DFT results

| Crystal | System | Method | Shortest Si–O bond [Å] | max. Si-O bond distance [Å] | Bond distance R(Si–F) [Å] | Bond length between surface Si and adsorbate O [Å] |
|---|---|---|---|---|---|---|
| fluorine-terminated (101) surface of α-cristobalite SiO2 with 4.9 F atoms/nm² | surface Si atom (bonded to 3 O and F, and to O of the adsorbate; 1.3 Å below the adsorbate-free surface's top heavy atom) beside intact adsorbed AlMe2(OiPr), adsorption density 0.61 nm⁻² | r2SCAN+rVV10 | 1.63 | 1.89 | 1.64 | 1.72 |